DFT results

LC-ωPBE-D3(BJ)/SMD//B3LYP-D4 with no outer waters and a literature proton hydration energy predicts that the reaction [Co(C$_{3}$H$_{3}$O$_{4}$)(H$_{2}$O)$_{5}$]⁺ ⇌ [Co(C$_{3}$H$_{2}$O$_{4}$)(H$_{2}$O)$_{4}$] + H$_{2}$O + H⁺ in aqueous solution (ligand, in any protonation state: malonate) (remark: the same calculation in ωB97M-V/SMD missed its lab check; the method's mean absolute error on like measurements is 4.1 log units) has a negative base-10 logarithm of the acid dissociation constant at 25 °C of 3.4.
transition-state theory on rev-vdW-DF2//r²SCAN+rVV10 predicts that the reaction MoOCl4 → MoCl4* + O* at a full inhibitor layer of butanal (bound by butanal → C4H7O* + ½ H2; 5.9 per nm²) on Mo (110), bare (1.54 nm² slab cell, gas phase at 10 Pa) (remark: not checked against measurements; a product has no bond to the surface, and might desorb; an unconfirmed saddle; each molecule is taken to wait as the bound ion; its electronic state is in doubt; with estimated vibrations) has a log10(k$_{rev}$/s⁻¹) at 400 °C of -1.6.
PBEsol ΔSCF on r²SCAN+rVV10 geometries gives a Hf atom (in C6H18HfN3; bonded to 3 N, and to 3 Rh of the surface) of the adsorbed product of the step Hf(NMe2)4 → Hf(NMe2)3* + NMe2* on bare (111)-oriented rhodium surface (adsorbed at an areal density of 1.01/nm²) (remark: not checked against measurements; the product may have lower forms; less sure for a transition metal in a compound) a core-level Hf 4f7/2 binding-energy shift (relative to Hf bonded to 4 N in gaseous Hf(NMe2)4, after adding the adsorbate-free surface's work function) of 0.13 eV.
scalar-relativistic LDA predicts that an isolated Mn⁰–Os⁰ atom pair (most stable electronic state found, E = 0 for the dissociated atoms) (remark: not checked against measurements) has an interaction energy at a separation of 0.3 Å of 10416.7 eV, an interaction energy at a separation of 0.35 Å of 6910.7 eV, an interaction energy at a separation of 0.4 Å of 4680.8 eV, an interaction energy at a separation of 0.45 Å of 3262.9 eV, an interaction energy at a separation of 0.5 Å of 2339.3 eV and an interaction energy at a separation of 0.6 Å of 1264.7 eV.
r2SCAN meta-GGA predicts that the silicon–vacancy complex ($\mathrm{Si_{Al}}$–$\mathrm{V_{N}}$) in wurtzite aluminum nitride (P6$_{3}$mc) (lowest-energy structure taken separately for each charge) (remark: not checked against measurements) has a defect relaxation volume in charge state +1 at E$_{F}$ = E$_{VBM}$ of -2.2 Å³, a relaxation volume in charge state +1 with the Fermi level at the conduction band minimum of 4.5 Å³, a formation energy shift per percent of tensile biaxial (001) strain, q = +1, at E$_{F}$ = E$_{V}$ of 117 meV/%, a dE_f/dε for uniaxial stress ∥ [100] (ε > 0 in tension, q = +1, E$_{F}$ = E$_{VBM}$, min. over orientations) of 13 meV/% and a strain coefficient of the formation energy (tension positive) for uniaxial loading along [100] with free lateral relaxation, most positive over orientations, charge +1, Fermi level at E$_{V}$ of 98 meV/%.
a mean-field microkinetic model on optB88-vdW//rev-vdW-DF2 (worse than guessing on published processes) predicts that thermal atomic layer deposition of RhAl on the Al/Rh-terminated RhAl(110) surface with [RhCl(CO)$_{2}$]2 followed by Al(CH$_{3}$)$_{2}$Cl and then H$_{2}$ (doses: 10 Pa for 2 s then 100 Pa for 10 s then 100 Pa for 10 s, with 5 s purges) (remark: this model missed its lab check; growth from the precursor alone may be false; the model has no sink for the precursor's carbon, so any that stays limits growth; near this end, the cycles swing, perhaps falsely, and their mean is taken) has a lower bound of the atomic layer deposition temperature window, scanned over 50–400 °C of 125 °C.
ωB97X-D3(BJ) gives the gas-phase reaction MoO2Br2 + SiH3OH → MoO2(OSiH3)Br + HBr (second reactant: a molecular model of a lone silanol, in its smallest model; surface modeled: silica) an activation entropy at 298 K and 1 bar relative to the separated reactants on the singlet surface of -163.2 J/(mol K) and a zero-point energy of the singlet transition state relative to the separated reactants of -9.7 kJ/mol.
RPBE-D3//r²SCAN+rVV10 predicts that N$_{2}$H$_{4}$ on an unpassivated Si$_{0.5}$Ge$_{0.5}$(100) film surface, buckled dimers, primitive (2×2) reconstruction (intact molecule, surface coverage 0.82 nm^-2) (remark: the same calculation in r2SCAN+rVV10 missed its lab check; one random arrangement of the alloy) has an energy of adsorption, negative when adsorption is favorable of -1.44 eV.
HSE06-D3(BJ)//r²SCAN+rVV10 predicts that the etch step *ZrBr + HBr(g) → *ZrBr-Br + H (on 1 O) (HBr splitting its H-Br bond; once the site has reacted with 1 HBr) on adsorbate-free m-ZrO$_{2}$($\bar{1}$11) (1.33 nm² surface cell) (remark: not checked against measurements) has an E$_{ads}$ before reaction (negative = bound) of -0.78 eV.
transition-state theory on r²SCAN+rVV10 predicts that the reaction N-H* + Hf(NMe2)4 → N-Hf(NMe2)3* + HNMe2 (Hf(NMe2)4 = tetrakis(dimethylamido)hafnium) on amorphous Si$_{3}$N$_{4}$ with 4.3 NH$_{2}$ and 4.3 NH per 100 Å² of surface (1.16 nm² slab cell, gas phase at 10 Pa) (remark: this method missed its lab check on sticking probabilities; crowded by its periodic images; its edge-sharing tetrahedra may be unusually reactive; one patch of a glass that a learned potential made; the adsorbed molecule has a nearly broken bond; the slab has a lower form) has an Arrhenius activation energy for reaction from the adsorbed state (250 °C) of 0.24 eV, a base-10 logarithm of the Arrhenius A factor for reaction from the adsorbed precursor state in s⁻¹ at 250 °C of 13.1 and a log10 of the rate constant from the adsorbed state in s⁻¹ at 250 °C of 10.8.
HSE06 hybrid DFT predicts that the tungsten interstitial ($\mathrm{W_{i}}$) in tetragonal tin monoxide has a shortest W–O bond length, q = +1 of 1.96 Å and a shortest W–O bond length, q = 0 of 1.97 Å.
rev-vdW-DF2 gives alpha-Zn3P2 (P42/nmc) a closest P-Zn contact of 2.328 Å and a shortest Zn-Zn interatomic distance of 3.024 Å.